V4W5 [C2/m] by HSE06 → calculated band gap 0.00 eV
TiRu5Si4 [P4/mmm], (101) surface, 11.5 Å film by HISS → average DOS within approximately ±0.2 eV of the Fermi level 0.256 states/eV per atom
MgPt2Ni [I4/mmm], (100) surface, 7.8 Å film by r2SCAN → surface energy σ 1.83 J/m²
orthorhombic Zn3HgS3Se [No. 38] by r2SCAN → harmonic average of the effective mass of holes over crystal directions 0.319 m₀
monoclinic Y2Se3 (yttrium sesquiselenide) [No. 15], (010) face, 6.0 Å thick film by HSE06 → calculated minimum direct band gap 2.974 eV
monoclinic KN2O2SF5 [No. 11] by BEEF-vdW → calculated widest band gap in the vicinity of the Fermi level 3.493 eV, calculated E_gap (HOMO-LUMO) 3.493 eV
PtS2Cl2 [C2/m] by evGW0@r2SCAN → calculated band gap 1.82 eV
tetragonal Ca4PdAg [No. 124], (101) face, 9.5 Å thick film by r2SCAN → work function φ 2.84 eV
RaF2 [Fm-3m], (110) surface, 6.7 Å film by TASK → ionization potential (IP) 6.21 eV
tetragonal Y3Ni2Zn [No. 123], (101) face, 12.9 Å thick film by MS0 (remark: doubtful: it includes the strain energy of another functional's geometry) → surface energy σ 1.50 J/m²
monoclinic HgZn4S2Te3 [No. 8] by HSE06 → calculated minimum direct band gap 1.286 eV
rhombohedral Hf3ZrC2N2 [No. 160], (11-20) face, 4.8 Å thick film by HSE06 (remark: doubtful: it includes the strain energy of another functional's geometry) → surface energy σ 3.59 J/m²
orthorhombic Co6CuAg [No. 25] by PBEsol+SOC → average DOS within approximately ±0.4 eV of the Fermi level 1.100 states/eV per atom, max. atomic spin moment m_s 1.768 μB, largest absolute orbital contribution to an atom's magnetic moment 0.091 μB
trigonal Ta2VO6 [No. 162] by PBEsol → max. atomic spin moment m_s 2.267 μB
trigonal K2AgVCl6 [No. 164], v_K (q = 0), 30-atom supercell by HSE06 → average DOS within approximately ±0.4 eV of the Fermi level 0.237 states/eV per atom, electron spin polarization in an energy window around E_F 64.25 %, total spin magnetic moment of the cell 5 μB, max. atomic spin moment m_s 1.726 μB
tetragonal La5In2As [No. 140], Sb_As, substitution level 1/4 by HSE06 → substitutional energy -0.13 eV
orthorhombic Cu3Au5 [No. 38] by PET-MAD-S 1.6 (machine-learned potential) → atomic volume 15.6 Å³/atom
tetragonal Ga4NPAs2 [No. 121], (100) face, 10.6 Å thick film by HSE06 → calculated minimum direct band gap 0.853 eV
scheelite-type yttrium orthovanadate [No. 88], Ag_Y, substitution level 1/4 by PBEsol → total spin magnetic moment of the cell 2 μB, max. atomic spin moment m_s 0.597 μB
monoclinic PbTiO3 (lead titanium oxide) [No. 12], (010) face, 7.6 Å thick film by r2SCAN+rVV10 → surface energy σ 0.74 J/m²
orthorhombic IrB (iridium monoboride) [No. 63], (100) face, 6.0 Å thick film by r2SCAN → mean distance to the closest neighbouring atom 2.064 Å, film thickness (nucleus to nucleus) 3.862 Å, smallest interatomic separation 2.050 Å
CuMoO4-III [P-1], Al substituting for Cu, 1 in 4 by BEEF-vdW (remark: not the ground state) → total spin magnetic moment of the cell 1.998 μB, max. atomic spin moment m_s 0.476 μB
tetragonal VAu3 [No. 129], (100) face, 9.3 Å thick film by LDA (remark: doubtful: it includes the strain energy of another functional's geometry) → surface energy σ 1.79 J/m²
tetragonal Sr2Ir4SnSb3 [No. 115], Sb_Ir (q = 0) (site 3 of 3), 30-atom supercell by PBEsol → average DOS within approximately ±0.4 eV of the Fermi level 0.546 states/eV per atom